With r2SCAN, we obtain for an In atom (bonded to 6 O; 2.56 Å from the defect) at an O vacancy holding two H (charge +2; as one H on metal and a hydroxyl; the missing O was bonded to 1 In and 3 Zn; nearest metals Zn at 2.0 Å, Zn at 2.3 Å, Zn at 2.4 Å, In at 2.4 Å and Zn at 3.2 Å) in amorphous In-Zn oxide (In:Zn = 1:3) (remark: such values missed their lab check, which had only other elements; a learned potential made the glass) a ¹¹⁵In quadrupolar coupling constant C_Q of -231 MHz and a quadrupolar asymmetry parameter η_Q of 0.78.

With r2SCAN + T-matrix and Boltzmann transport, we obtain for Si substituting for Sb (Si(Sb)) in zinc-blende gallium antimonide (1×10²⁰ cm⁻³ of defects in the -1 charge state, neglecting phonon-carrier scattering) (remark: this method missed its lab check on dopants that give free carriers; the defect's scattering is probably a little low) a mean inverse phonon lifetime at 0.5 THz from defect-induced force-constant changes alone of 0.0023 ns⁻¹, a mean inverse phonon lifetime at 1 THz from defect-induced force-constant changes alone of 0.090 ns⁻¹, a mean inverse phonon lifetime at 1.5 THz from defect-induced force-constant changes alone of 2.8 ns⁻¹, a mean inverse phonon lifetime at 2 THz from defect-induced force-constant changes alone of 9.8 ns⁻¹ and a mean inverse phonon lifetime at 3 THz from defect-induced force-constant changes alone of 0.36 ns⁻¹.

Calculations on pyrrole adsorbed on TiN(111), with a full layer of NH in the places of the next N (coverage 1.08 × 10¹⁴ cm⁻², molecular state) with r2SCAN+rVV10 (remark: an idealized termination) yield a shortest hydrogen bond (N-H···N), adsorbate H to acceptor of 2.31 angstrom and a largest N-H bond length change upon adsorption of 0.012 angstrom.

With HSE06, we obtain for an O vacancy in a stack of orthorhombic Hf0.5Zr0.5O2 between W(001) electrodes with 6.0 more O per nm² (N = 7.5×10¹³ cm⁻², 1.4 Å from the electrode's outermost plane at interface 2, site with 1 Hf and 2 W bonds) (remark: one site in one model; the defect moves or rebonds away from this site; includes another atom's leaving its site; not checked against measurements) an E^f at E_F of the metal electrode, vs. O2 molecules of 3.64 eV, an O scavenging energy with the electrode interior taking up this site's O interstitially (negative = energy gain) of 3.93 eV and a ΔE_seg of O from this site to the nearer interface (negative = favourable) of 0.59 eV.

Calculations on SF4 adsorbed on a free monolayer of MoS2 (coverage 0.72 per nm², intact) with HSE06-D3//r2SCAN+rVV10 (remark: not checked against measurements) yield an adsorption energy E_ads (negative = exothermic) of -0.34 eV.

Calculations on an In atom (neighbours O at 2.08, 2.14, 2.19, 2.19, 2.22 and 2.38 Å; nearest metal Zn at 3.18 Å) in amorphous In-Ga-Zn-O (In:Ga:Zn = 2:1:1) (pristine, quenched model 1) with r2SCAN (remark: not checked against measurements; a learned potential made the glass) yield an initial-state chemical shift of the In 1s binding energy from its mean in the defect-free film of -0.26 eV.

With PW6B95-D3(BJ)//ωB97X-D3(BJ), we obtain for gas-phase ligand exchange between MoO2Cl2 and AlH3 to form MoH(O)2Cl and AlH2Cl (remark: not checked against measurements) an enthalpy of the singlet transition state for step 2 of 2 relative to the separated reactants at 298 K of -62.3 kJ mol⁻¹.

Calculations on the gas-phase reaction B(nPr)Cl2 → BHCl2 + propene with CCSD(T)//PBE0-D3(BJ) (remark: not checked against measurements) yield an enthalpy of reaction at 298 K of 129.3 kJ mol⁻¹.